Simulation summary

With r2SCAN+rVV10, we obtain for a Ru interstitial defect in CdTe (cadmium telluride) a nearest-neighbour Ru–Te distance, charge state +1 of 2.81 Å and a nearest-neighbour Ru–Cd distance, charge state 0 of 2.63 Å.
With r2SCAN, we obtain for Co migration along the Σ5 (310)[001] symmetric tilt grain boundary in fcc Rh (remark: this method missed its lab check) a segregation energy relative to the most stable site in bulk Rh (negative = favourable) of -0.12 eV.
Calculations on the dissociation of adsorbed CH3N(CH3)CH2CHN(CH3)CH3 into adsorbed CH3N(CH3)CH2CH and N(CH3)2 on the Al-terminated NiAl(100) surface with harmonic transition-state theory on RPBE//rev-vdW-DF2 yield a log10 of the forward rate constant in s⁻¹ at 200 °C of 6.9, a log10 of the forward rate constant in s⁻¹ at 300 °C of 8.1, a log10 of the forward rate constant in s⁻¹ at 400 °C of 9.0 and a log10 of the site-normalized backward rate constant in s⁻¹ at unit coverages, 300 °C of -7.3.
Calculations on the aqueous conversion of [MoO(C2H4NO2)(OH)2(H2O)] (octahedral, doublet, ligand bound by 1 amine N and 1 carboxyl O) to [MoO(C2H4NO2)(OH)2] (square pyramidal, doublet, ligand bound by 1 amine N and 1 carboxyl O) (balanced by liquid water; ligand, in any protonation state: glycinate) with ωB97M-V/SMD//B3LYP-D4 with 12 explicit outer waters and a learned potential's vibrations (remark: not checked against measurements; unsure by about 10 kJ/mol) yield a ΔG°(25 °C) of 27.0 kJ mol⁻¹.
With r2SCAN molecular dynamics, we obtain for the recoil ejection of I from the surface of initially clean Cu(111) surface with I at a coverage of 4.6 × 10¹⁴ cm⁻² (iodine at the very top of the slab, attached through 3 I–Cu bonds, recoiling perpendicularly outward, 0 K, 0.66 nm² cell) (remark: this method missed its lab check on differences between elements' cohesive energies; from the kinematics of one elastic head-on hit from behind, so not a sputtering threshold) a kinematic minimum of the He ion energy for producing the threshold recoil of 25.9 eV, a kinematic minimum of the Ne ion energy for producing the threshold recoil of 6.49 eV, a kinematic minimum of the Ar ion energy for producing the threshold recoil of 4.22 eV, a kinematic minimum of the Kr ion energy for producing the threshold recoil of 3.21 eV, a kinematic minimum of the Xe ion energy for producing the threshold recoil of 3.07 eV and an electron energy at which the maximum energy transfer T_max equals the threshold recoil energy of 154 keV.
Calculations on a free-standing 1.24 nm thick (010) film of TiSi2 (titanium disilicide) (Fddd) (18-atomic-layer slab, a shortest and c longest, Si termination on both sides, each cut 0.72 Å above the next Ti plane, ordered Cl overlayer adsorbed on the top side at a coverage of 4.9 atoms nm⁻², T = 300 K, I ∥ [10-1]) with RPBE on rescaled r2SCAN geometries (remark: not checked against measurements) yield a Sharvin conductance per width GSh/W at a Fermi-level offset of -0.2 eV of 6.41 G₀/nm, a Sharvin conductance per width GSh/W at a Fermi-level offset of -0.1 eV of 5.89 G₀/nm, a Sharvin conductance per width GSh/W at a Fermi-level offset of +0.1 eV of 5.14 G₀/nm and a Sharvin conductance per width GSh/W at a Fermi-level offset of +0.2 eV of 5.00 G₀/nm.
Calculations on Mn_i diffusion in HfB2 (hafnium diboride) (P6/mmm) with RPBE on r2SCAN geometries (remark: not checked against measurements) yield an in-plane migration barrier, (001) plane of 1.85 eV, a barrier to long-range 3D migration of 2.18 eV, an E_int − E_min, with E_int for the true interstitial and E_min for the lowest-energy form, on a host site of 1.21 eV and an interstitial migration energy Em along a path that never takes a substitutional site of 0.64 eV.
With transition-state theory with Eckart tunneling on PBE0-D3(BJ)//ωB97X-D3(BJ), we obtain for the gas-phase protolysis Ta(CH3)Cl2I2 + HI → TaCl2I3 + CH4 (remark: the same calculation in ωB97M-V missed its lab check on rates) a log10(k∞/cm³ molecule⁻¹ s⁻¹) at 100 °C of -18.5, a log10(k∞/cm³ molecule⁻¹ s⁻¹) at 200 °C of -17.7, a log10(k∞/cm³ molecule⁻¹ s⁻¹) at 300 °C of -17.1 and a log10(k∞/cm³ molecule⁻¹ s⁻¹) at 400 °C of -16.7.